According to MS-B86bl, the (100) face of Au2Sc2Mg in P4/mbm (thickness t = 15.3 Å) (remark: doubtful: it includes the strain energy of another functional's geometry) has an E_surf of 1.48 J m⁻². According to TM, a neutral La vacancy in LaPd2O4 in I41/a (28-atom cell) has a mean density of states in a window of roughly ±0.4 eV centred on E_F of 0.734 states/eV per atom. At the PBEsol level, a substitutional Li impurity at the Pd site (Li_Pd) (site 2 of 3) in AuPd4La2Sb3 in C222 (site fraction 1/12) shows a mean density of states in a window of roughly ±0.4 eV centred on E_F of 0.438 states/eV per atom. At the PBEsol level, Mo4W4Nb3 in C2/m shows a V/N of 16.0 Å3/atom. According to EAM (force field), the (11-20) face of Au3Pt in P-6m2 (thickness t = 8.4 Å) has an E_surf of 0.72 J m⁻². According to r2SCAN, Ir2EuSi2 in I4/mmm (remark: doubtful: it includes the strain energy of another functional's geometry) has an enthalpy of formation of -1.07 eV atom⁻¹. According to PET-OMat-S (machine-learned potential), ZnPb3STe3 in Amm2 has a bulk modulus of 29 GPa. According to PBEsol, the (0001) face of W5Nb2 in R-3m (thickness t = 6.4 Å) has an E_surf of 3.85 J m⁻². At the r2SCAN level, the (110) face of Ru3Sc4Si in P4/mmm (thickness t = 4.6 Å) shows an E_vac − E_F of 4.28 eV. At the PBEsol level, the (10-10) surface of Mg2Cu3P in P63/mmc (4.3 Å film) shows an E_surf of 1.23 J m⁻². At the r2SCAN level, the (10-10) surface of Y3AsS2 in P-3m1 (13.6 Å film) shows an average nearest-neighbor distance of 2.732 Å, a height difference between the highest and lowest nuclei in the film of 12.41 Å and a separation of the closest pair of atoms of 2.608 Å. According to PET-OMAD-S+D3(BJ) (machine-learned potential), a substitutional In impurity at the Cu site (In_Cu) in chalcostibite copper antimony disulfide (site fraction 1/8) has a substitutional energy of 0.46 eV. At the r2SCAN level, a substitutional Ni impurity at the Zn site (Ni_Zn) in chalcopyrite zinc germanium arsenide (Ni doping level: 6.25%) shows a length of lattice vector a of 5.667 Å, a cell length c of 11.16 Å, an average bond length at the dopant site (4 nearest neighbors) of 2.321 Å and a relative change in volume per atom of -0.553 %. At the PBEsol level, the (10-10) face of Pd6Ge2Sb in P-62m (thickness t = 12.3 Å) shows an E_surf of 1.49 J m⁻². According to HSE06, a neutral vacant Ti site (Vac_Ti) in W2Ti2N3 in I4/mmm (35-atom supercell, elemental reference states) (remark: doubtful: it includes the strain energy of another functional's geometry) has an energy of formation of 2.94 eV. At the rVV10 level, the (100) face of Al2IrTi in I-4m2 (thickness t = 11.7 Å) (remark: doubtful: it includes the strain energy of another functional's geometry) shows an E_surf of 1.97 J m⁻².